Simulation summary

Task: estimate the DFT-r2SCAN result for Cu on the Si site at the (011) twin boundary in MnP-type NiSi (solute swapped for a Si atom 0.9 Å from the plane of the boundary, one per 0.66 nm² of boundary area) (remark: not checked against measurements).
Answer: solute segregation energy, referenced to a substitutional site in bulk NiSi (negative values favour segregation) 0.12 eV